- Au₁ on 3% biaxially strained (tensile) monolayer WS₂: r2SCAN+rVV10 (remark: this method missed its lab check on metal adatoms) Ead, free-atom reference (negative for exothermic adsorption) -0.974 eV
- 4H-CSi, S–vacancy defect pair (S_C–V_Si), 4H, charge 0, S = 1, hh configuration (C and Si both on hexagonal sites), approximately Cs symmetry: HSE (remark: such values missed their lab check; not corrected for spin contamination) electron spin dipole-dipole part of the fine-structure parameter D 1921 MHz, magnitude of the zero-field splitting parameter E (spin-spin contribution only) 242 MHz
- 6-layer stack of BN in Ab Bc Ca Bc Ab Bc stacking, sites labeled bottom to top, uppercase for anions and lowercase for cations: rev-vdW-DF2 with spin-orbit coupling (remark: not checked against measurements) layer-projected weight of the valence band maximum (VBM) on layer 6 from the bottom 0.00 %, CB edge position (M point) vs. top vacuum level -1.805 eV, fraction of the CBM state localized on layer 1 from the bottom 5 %, fraction of the CBM state localized on layer 2 from the bottom 16 %, fraction of the CBM state localized on layer 3 from the bottom 51 %, fraction of the CBM state localized on layer 4 from the bottom 19 %
- the aqueous equilibrium [Mo(H2O)6]³⁺ + C2H4NO2⁻ ⇌ [Mo(C2H4NO2)(H2O)4]²⁺ + 2 H2O, ligand, in any protonation state: glycinate: LC-ωPBE-D3(BJ)/SMD//B3LYP-D4 with no outer waters (remark: the same calculation in ωB97M-V/SMD missed its lab check; the method's mean absolute error on like measurements is 10.4 log units) common logarithm of the equilibrium binding constant at 25 °C 22.4
- H-decorated N dangling bond with two Si neighbours near the interface of Si₃N₄ on the polar surfaces of Al₀.₂₅Ga₀.₇₅N, 5.3 Å into amorphous Si₃N₄ from interface 1 (metal-polar Al₀.₂₅Ga₀.₇₅N(0001)/Si₃N₄): r²SCAN (remark: one site in one model; a lower structure may be missing; not checked against measurements) binding energy relative to an isolated H atom with the Fermi level at midgap of Al₀.₂₅Ga₀.₇₅N (positive = bound) 4.35 eV, H binding energy Eb (free-atom reference, positive if bound, EF at the Al₀.₂₅Ga₀.₇₅N CBM) 3.05 eV
- oxidation of the Ge–Si bond in GeH(SiH₃)₂-SiH₃ (a cluster model of SiGe) by aqueous H₂O₂ in the presence of HF, 3 extra explicit H2O, preassociated etchant at 1 mol/L, multistep oxidation: ωB97M-V/SMD//B3LYP-D4 (remark: this method missed its lab check) Eel(reactant complex) − Eel(separated reactants) -22.2 kJ mol⁻¹, intermediate (bond intact) ΔEel vs. infinitely separated reactants 54.6 kJ mol⁻¹, electronic energy of the second transition state relative to the separated reactants (Ge-O forms, Ge-Si breaks, O-O breaks and 2 H transfers) 77.5 kJ/mol, relative electronic energy of the product complex (separated reactants set to zero) -445.4 kJ mol⁻¹
- rutile GeO₂ (P42/mnm) doped with Ta on 6.25% of the Ge sites (2.2×10²¹ cm⁻³), non-SOC calculation, ordered array of neutral impurities, host at its undoped r2SCAN lattice constants: r²SCAN (remark: not checked against measurements; one dopant per cell can't show mixed charge states; dopant states pin the Fermi level, so the carrier count is an estimate) no. of mobile electrons per dopant atom 0.08
- EtSH adsorbed on bare Ni(100), coverage 1.04 per nm², reacted: split into C2H5S (on Ni) and H (on Ni), 1 S-H bond opened: r2SCAN+rVV10 (remark: this method missed its lab check; other products may be lower) reactive adsorption energy from the gas (negative if exothermic) -3.50 eV
- β-Si3N4(0001) with 6.0 NH2 and 6.0 NH per nm², band of the N-H stretch of hydrogen-bonded NH bonded to two Si (the higher in wavenumber of 2 such; one mode per cell) at the reacting site after the step N-H* + SiHCl3 → N-SiHCl2* + HCl, 1.5 nm² cell: GGA-PBEsol (remark: such values missed their lab check in r2SCAN+rVV10; the product may have lower forms) band position (harmonic approximation) 3078 cm⁻¹
- In on Al's site near the interface of Al2O3 on As-terminated In0.5Ga0.5As(001), 5.1 Å into amorphous Al₂O₃ from interface 1, the upper As-terminated In₀.₅Ga₀.₅As(001) face against Al₂O₃, site bonded to 5 O: HSE (remark: one site in one model; includes a wider rearrangement of the stack; not converged with the cell's size; this method missed its lab check) effective U for charge state -1 -0.86 eV
- monoclinic O₂Zr, Ge–Ti defect pair (Ge_Zr–Ti_Zr), charge +1, spin 1/2, about C1 symmetry, nucleus: O with 1 Ti at 1.91 Å and 2 Zr at 2.11 to 2.14 Å, 2.57 Å from the atom with the most spin: HSE (remark: a lower, rearranged state exists) ¹⁷O isotropic hyperfine coupling constant -4.47 MHz, anisotropic ¹⁷O hyperfine coupling constant b (A∥ = a + 2b) -3.31 MHz, CQ(¹⁷O) -1.65 MHz, quadrupole asymmetry parameter 0.13, spin density integrated over the atom's Voronoi cell 0.017 electrons, atomic s spin population ρs (PAW sphere) 0.001 electrons
- sixth transition state in the aqueous cleavage of the Si-N bond of Si(NH2)2(OH)-NH2 (a cluster model of silicon nitride) by HF with H3PO4, 3 further explicit waters, etchant at 1 mol/L, its parts already together, associative path; at this point: Si-N breaks: B3LYP-D4/C-PCM silicon–nitrogen separation along the bond to the leaving group 2.937 Å, unsigned wavenumber of the imaginary mode 141 cm⁻¹